Simulation summary

formula	symmetry	case	method	remark	result
cubic BN	F4̄3m	H interstitial (Hᵢ), charge -1, atom: B with 1 H at 1.18 Å and 4 N at 1.57 to 1.98 Å, 1.2 Å from the defect	HSE06 ΔSCF on r2SCAN geometries	such values missed their lab check, which had only other elements	B 1s BE shift vs. pristine crystal -1.75 eV
alpha-quartz O₂Si	P3₂21	B interstitial (Bᵢ), charge -1, atom: B with 1 O at 1.31 Å and 2 Si at 1.96 to 1.98 Å, part of the defect	r2SCAN ΔSCF	such values missed their lab check, which had only other elements	B 1s core-level binding energy shift relative to substitutional B on the Si site in charge state -1 -3.29 eV; initial-state contribution to the B 1s core-level shift relative to substitutional B on the Si site in charge state -1 -2.11 eV; final-state screening term in ΔE_B(B 1s) relative to B_Si(q = -1) -1.18 eV